Task: estimate the r²SCAN result for the 237Np Mössbauer parameters of trigonal SrNpVO6 in P312, #149.
Answer: δ(Np) relative to NpAl2 -58 mm/s

Task: estimate the r²SCAN result for the 237Np Mössbauer parameters of trigonal KMgNpCl6 in P-31c, #163.
Answer: δ(Np) relative to NpAl2 29 mm/s

Task: estimate the r²SCAN+rVV10 result for the 237Np Mössbauer parameters of monoclinic CuNpI6 in C2/m, #12.
Answer: δ(Np) relative to NpAl2 2 mm/s

Task: estimate the r²SCAN result for the 237Np Mössbauer parameters of orthorhombic Li2NpSe3 in Cmmm, #65.
Answer: δ(Np) relative to NpAl2 0.00 mm/s

Task: estimate the r²SCAN+rVV10 result for the 237Np Mössbauer parameters of cubic KNpS3 in Pm-3m, #221.
Answer: δ(Np) relative to NpAl2 -21 mm/s

Task: estimate the r²SCAN result for the 237Np Mössbauer parameters of orthorhombic NpZr2F11 in Ibam, #72.
Answer: δ(Np) relative to NpAl2 38 mm/s

Task: estimate the r²SCAN result for the 237Np Mössbauer spectrum of KPtNpS3 in Cmcm.
Answer: δ(Np) relative to NpAl2 3 mm/s

Q: What does r²SCAN give for the 237Np Mössbauer parameters of tetragonal Cs2NpBr5Cl in I4mm, #107?
A: The δ(Np) relative to NpAl2 is -3 mm/s.

Q: What does r²SCAN give for the 237Np Mössbauer parameters of monoclinic Ba2SrNpO6 in P21/c, #14?
A: The δ(Np) relative to NpAl2 is -63 mm/s.

Task: estimate the r²SCAN result for the 237Np Mössbauer spectrum of TlPb2NpBr8 in P2/m.
Answer: δ(Np) relative to NpAl2 30 mm/s

Q: What does r²SCAN+rVV10 give for the 237Np Mössbauer parameters of monoclinic Cu2NpCl6 in P21/c, #14?
A: The δ(Np) relative to NpAl2 is 1 mm/s.

Task: estimate the r²SCAN result for the 237Np Mössbauer parameters of rhombohedral Np2Ir3Zn in R-3m, #166.
Answer: δ(Np) relative to NpAl2 -10 mm/s

Q: What does r²SCAN+rVV10 give for the 237Np Mössbauer parameters of monoclinic K3Pb2NpS6 in C2/m, #12?
A: The δ(Np) relative to NpAl2 is -19 mm/s.

Q: What does r²SCAN+rVV10 give for the 237Np Mössbauer parameters of monoclinic Tl3AgNp2S6 in C2/m, #12?
A: The δ(Np) relative to NpAl2 is -4 mm/s.

Task: estimate the r²SCAN result for the 237Np Mössbauer parameters of monoclinic Na2NpSnO6 in P21/c, #14.
Answer: δ(Np) relative to NpAl2 -62 mm/s

Q: What does r²SCAN+rVV10 give for the 237Np Mössbauer parameters of monoclinic CsMnNpS3 in P21/m, #11?
A: The δ(Np) relative to NpAl2 is 19 mm/s.